DFT results

formula, case, theory, remark, activation energy for the back reaction [eV]
otherwise clean Si(001)-2×1, "reaction AsH2* → AsH* + H* (decomposition of an adsorbed fragment; the group's H moves to a surface Si atom that is two bonds from its site, and its As atom bonds to a surface Si atom that is two bonds from its site) at the two atoms of one dimer (Si-AsH2 and Si-H), 2.36 nm² cell", HSE06-D3(BJ)//r²SCAN+rVV10, r2SCAN+rVV10 missed its lab check on barriers; a bare dimer is flat rather than buckled in some state; a spin crossing wasn't calculated; its electronic state is in doubt, 1.42